Calculated properties

According to PBEsol, V2MoRu (space group Fm-3m) (at 1.5 GPa) has a density of states within about 0.2 eV of the Fermi level of 0.522 states/eV per atom.
At the PBEsol level, TaY2AsO8 (space group Cm, monoclinic) (ε_biax = -3% in the (100) plane, all other strains zero) shows a calculated smallest direct gap of 3.350 eV.